First-principles data

| formula | space group | case | method | remark | result | observed |
|---|---|---|---|---|---|---|
| Pd2NiAu3Sn6 | C2/m | - | PBEsol | - | min. optical phonon freq. at Γ (imag. as negative) 35.56 cm⁻¹ | - |
| SnZrS4 | C2/m | - | r2SCAN+rVV10 | doubtful: differences from other cells or methods may come from unequal k-meshes, smearings or other settings | reciprocal of the direction-averaged inverse hole effective mass 0.764 m_0 | - |
| Pd5Pt(1 0 0) slab | C2/m | 4.5-Å-thick slab | LDA | - | calculated electronic band gap 0.0 eV | - |
| AlRh2Mo | P4/mmm | - | r2SCAN | - | average DOS within approximately ±0.4 eV of the Fermi level 0.417 states/eV per atom | - |
| Cd3Zn3S4Te2 | P3m1 | Sb substituting for Te (site 2 of 2), 1 in 8 | PBEsol | - | energy of substitution 1.3 eV | - |
| YbCrO3 | Pnma | neutral O interstitial, 40-atom cell | r2SCAN | 4f levels left out; 4f moments left out | calculated largest gap near E_F 2.148 eV; calculated highest occupied to lowest unoccupied eigenvalue gap 2.148 eV | - |
| Hf8C3N2 | C2/m | neutral hafnium vacancy (V_{Hf}) (next to 3 C and 1 N), 26 atoms per supercell, pure elements as reference | SCAN+rVV10 | doubtful: it includes the strain energy of another functional's geometry | ΔE_f 5.2 eV | - |
| Rh2Sb | Pnma | - | r2SCAN | - | formation energy from the elements -0.4 eV atom⁻¹ | - |
| Sn2Si5CGe6 | P1 | neutral native silicon interstitial (Si_{i}), 28-atom simulation cell | PBEsol | - | maximum host-atom displacement Δr_max 1.065 Å | - |
| Y8CN3 | R-3m | - | PBEsol | - | average DOS within approximately ±0.4 eV of the Fermi level 0.807 states/eV per atom | - |
| double perovskite NiMnBi2O6 | P2_1/c | tin incorporated on the bismuth sublattice (Sn_{Bi}), on 1 of 8 sublattice sites | PBEsol | - | total magnetic moment per cell 19 μB; highest spin moment of any atom 2.533 μB | - |
| W3Mo2Si10 | I4/mmm | Sb substituting for Si (site 2 of 5), 5% Sb | r2SCAN | - | average DOS within approximately ±0.4 eV of the Fermi level 0.141 states/eV per atom | - |
| Au2Ca2PSb(11-20) slab | P3m1 | 6.7-Å-thick slab | rev-vdW-DF2 | - | calculated smallest valence-to-conduction band gap at the same k-point 1.193 eV | - |
| MoVN2 | P-6m2 | antimony incorporated on the vanadium sublattice (Sb_{V}), on 1 of 9 sublattice sites | PET-OMat-S (machine-learned potential) | - | energy of substitution 6.8 eV | - |
| AuAgNa2Te2 | P-6m2 | - | PBEsol | - | volume 26 Å3/atom | - |
| Pt2GeSi | Pmc2_1 | neutral platinum vacancy (V_{Pt}) (site 2 of 4), 32-atom simulation cell | PBEsol | - | average DOS within approximately ±0.4 eV of the Fermi level 0.265 states/eV per atom | - |
| chalcopyrite AlCuTe2 | - | - | HSE06 | - | calculated largest gap near E_F 2.183 eV; calculated highest occupied to lowest unoccupied eigenvalue gap 2.183 eV | band gap = 2.06 eV (approximate) |
| InGeTe3 | P-31m | 2D form, 1 ML | r2SCAN+D3(BJ) | - | calculated electronic band gap 1.3 eV | - |
| Ge3Si(0 1 0) slab | Pmm2 | slab thickness 13.0 Å, H-passivated | PBEsol | - | ionization potential 4.2 eV | - |
| Hf3S4Te2 | C2/m | - | r2SCAN+D3(BJ) | - | lattice parameter along the a axis 15.07 Å; unit-cell parameter b 3.717 Å; cell length c 8.922 Å; calculated density 6.433 g/cm³; average nearest-neighbor distance 2.591 Å; β (conventional cell) 108.3 degrees | - |
| InZr4C2Se | P-6m2 | neutral zirconium vacancy (V_{Zr}) (site 1 of 2), 32-atom simulation cell | HSEsol+SOC | - | average DOS within approximately ±0.4 eV of the Fermi level 0.249 states/eV per atom | - |
| Ag2BaF8 | I422 | neutral silver vacancy (V_{Ag}), 33-atom simulation cell | PBE0-1/3 | doubtful | calculated largest gap near E_F 2.860 eV | - |
| Ga2InB2P5 | R3m | - | HSE06 | - | calculated electronic band gap 0.8 eV | - |
| Ga3SiCPN2 | Pm | - | PBEsol | - | formation energy from the elements -0.3 eV atom⁻¹ | - |